[PBEsol] Zn2Ni3Si (R-3m): lowest zone-center optical phonon frequency (negative if imaginary) = 19.23 1/cm
[HSE06] Mn3Pt (P63/mmc) (remark: doubtful: a missing or small moment may come from starting with too little spin, or none): lowest zone-center optical phonon frequency (negative if imaginary) = 96.59 1/cm